We ran HSE06 on CsKIn2Pb2 in P4mm and found that its lowest q = 0 optical phonon frequency ν_opt (minus sign if imaginary) is 22.48 1/cm.

We ran HSE06 on BaSrZn2O2S2 in P3m1 and found that its theoretical Eg^dir is 3.731 eV.

We ran HSE06 on tetragonal Ti-Pt-Cu compound TiPtCu in P4/nmm, No. 129 (same cell size and shape as TiPtAu) and found that its theoretical Eg is 0.00 eV.

We ran r2SCAN on trigonal Hg5PbS2Te4 in P3m1, No. 156 (remark: without LO-TO splitting) and found that its ω_max(Γ) is 240 1/cm.

When tetragonal BaSr2BN3 in P4/mmm, No. 123 is calculated with HSE06, the theoretical Eg is 0.75 eV.

We ran r2SCAN on Na2AuPO4 in I-42m and found that its me* is 0.46 m₀.

We ran HISS on Cd2Ni3Si in R-3m and found that its D(E) averaged from about 0.2 eV below to about 0.2 eV above EF is 0.216 states/eV per atom.

When Hf3Ru2Pt in P4/mmm is calculated with WC, the D(E) averaged from about 0.2 eV below to about 0.2 eV above EF is 0.569 states/eV per atom.

We ran MS1 on tetragonal barium lead fluoride (BaPbF4) in P4/mmm, No. 123 and found that its me* is 0.54 m₀.

We ran HSE06 on tetragonal Mo-Co compound MoCo in P4/mmm, No. 123 and found that its lowest q = 0 optical phonon frequency ν_opt (minus sign if imaginary) is 174.7 1/cm.

When monoclinic platinum indium fluoride (Pt2InF8) in C2/m, No. 12 ((010) biaxial strain, ε = +1%) is calculated with MS-B86bl, the theoretical Eg is 0.00 eV.

When rhombohedral lutetium lead bromide (Lu2PbBr2) in R-3m, No. 166 (same cell size and shape as Lu2PbCl2) is calculated with rVV10, the lowest q = 0 optical phonon frequency ν_opt (minus sign if imaginary) is 72.30 1/cm.